compound	case	functional	remark	result
amorphous oxide with a metal composition of In:Ga:Zn = 1:3:6	Zn atom (bonded to 4 O; 3.60 Å from the defect) at an O vacancy holding two H (charge 0; as two H on metals; the missing O was bonded to 4 Zn; nearest metals Zn at 1.8 Å, Zn at 2.1 Å, Zn at 2.4 Å, Zn at 2.8 Å and Ga at 3.4 Å)	r2SCAN	not checked against measurements; a learned potential made the glass; with the core hole its sign may differ	initial-state contribution to the Zn 1s binding energy shift from the average over Zn atoms in the defect-free film -0.30 eV; change in the atom's initial-state Zn 1s binding energy on introducing the defect 0.00 eV
a-InZnO (In:Zn = 1:3)	Zn atom (bonded to 4 O; 3.46 Å from the defect) at an O vacancy holding two H (charge 0; as two H on metals; the missing O was bonded to 1 In and 3 Zn; nearest metals In at 2.0 Å, Zn at 2.1 Å, Zn at 2.1 Å, Zn at 2.3 Å and In at 3.3 Å)	r2SCAN	not checked against measurements; a learned potential made the glass; with the core hole its sign may differ	initial-state contribution to the Zn 1s binding energy shift from the average over Zn atoms in the defect-free film -0.05 eV; change in the atom's initial-state Zn 1s binding energy on introducing the defect 0.12 eV
a-InZnO (In:Zn = 1:1)	Zn atom (bonded to 4 O; 3.88 Å from the defect) at an O vacancy holding two H (charge 0; as two H on metals; the missing O was bonded to 3 In and 1 Zn; nearest metals Zn at 1.9 Å, In at 2.1 Å, In at 2.2 Å, In at 2.8 Å and In at 3.0 Å)	r2SCAN	not checked against measurements; a learned potential made the glass; with the core hole its sign may differ	initial-state contribution to the Zn 1s binding energy shift from the average over Zn atoms in the defect-free film 0.00 eV; change in the atom's initial-state Zn 1s binding energy on introducing the defect -0.07 eV
amorphous oxide with a metal composition of In:Ga:Zn = 2:1:3	Zn atom (bonded to 4 O; 3.97 Å from the defect) at interstitial H (charge +1; as a hydroxyl; nearest metals Zn at 2.4 Å, In at 2.7 Å, In at 2.7 Å, Zn at 2.9 Å and Zn at 3.0 Å)	r2SCAN	not checked against measurements; a learned potential made the glass; without the cell's charged background, about 0.2 eV higher per unit of positive charge; with the core hole its sign may differ	initial-state contribution to the Zn 1s binding energy shift from the average over Zn atoms in the defect-free film -0.42 eV; change in the atom's initial-state Zn 1s binding energy on introducing the defect 0.12 eV
a-GaZnO (Ga:Zn = 1:5)	Zn atom (bonded to 4 O; 3.69 Å from the defect) at interstitial H (charge -1; as a hydroxyl; nearest metals Ga at 2.4 Å, Zn at 2.4 Å, Zn at 2.8 Å, Zn at 3.0 Å and Zn at 3.1 Å)	r2SCAN	not checked against measurements; a learned potential made the glass; metals trap two of the electrons, and in HSE06 such forms are almost never as stable as charge +1; includes a lasting rearrangement of the glass; without the cell's charged background, about 0.2 eV higher per unit of positive charge; with the core hole its sign may differ	initial-state contribution to the Zn 1s binding energy shift from the average over Zn atoms in the defect-free film -0.15 eV; change in the atom's initial-state Zn 1s binding energy on introducing the defect -0.04 eV
amorphous Ga-Zn oxide (Ga:Zn = 1:1)	Zn atom (bonded to 4 O; 2.82 Å from the defect) at interstitial H (charge -1; as H on metal; nearest metals Zn at 1.7 Å, Zn at 1.7 Å, Zn at 2.8 Å, Zn at 3.1 Å and Ga at 3.2 Å)	r2SCAN	not checked against measurements; a learned potential made the glass; usually not the lowest form at this charge; without the cell's charged background, about 0.2 eV higher per unit of positive charge; with the core hole its sign may differ	initial-state contribution to the Zn 1s binding energy shift from the average over Zn atoms in the defect-free film -0.07 eV; change in the atom's initial-state Zn 1s binding energy on introducing the defect -0.10 eV
amorphous In-Zn oxide (In:Zn = 1:5)	Zn atom (with a share of the trapped electrons; neighbours O at 1.91 and 1.99 Å; nearest metal Zn at 2.43 Å; 1.3 Å from the defect) at an O vacancy (charge 0; the missing O was bonded to 1 In and 3 Zn; nearest metals Zn at 1.3 Å, Zn at 1.5 Å, Zn at 2.1 Å, In at 2.6 Å and In at 3.4 Å)	r2SCAN	not checked against measurements; a learned potential made the glass; includes a lasting rearrangement of the glass; with the core hole its sign may differ	initial-state contribution to the Zn 1s binding energy shift from the average over Zn atoms in the defect-free film 1.19 eV; change in the atom's initial-state Zn 1s binding energy on introducing the defect 1.13 eV
a-InZnO (In:Zn = 1:2)	Zn atom (bonded to 4 O; to 5 O without the defect; 3.90 Å from the defect) at interstitial H (charge -1; as H on metal; nearest metals Zn at 1.6 Å, Zn at 1.8 Å, Zn at 2.5 Å, In at 2.9 Å and Zn at 3.3 Å)	r2SCAN	not checked against measurements; a learned potential made the glass; usually not the lowest form at this charge; without the cell's charged background, about 0.2 eV higher per unit of positive charge; with the core hole its sign may differ	initial-state contribution to the Zn 1s binding energy shift from the average over Zn atoms in the defect-free film -0.29 eV; change in the atom's initial-state Zn 1s binding energy on introducing the defect -0.07 eV
a-GaZnO (Ga:Zn = 5:1)	Zn atom (neighbours O at 1.91, 1.96, 2.02 and 2.05 Å; nearest metal Ga at 2.72 Å), undefected host, quenched structure no. 6	r2SCAN	not checked against measurements; a learned potential made the glass	initial-state contribution to the Zn 1s binding energy shift from the average over Zn atoms in the defect-free film 0.07 eV